Computed values

Ca2Y2O5 [I4/mmm] by r²SCAN → theoretical lowest direct bandgap 3.72 eV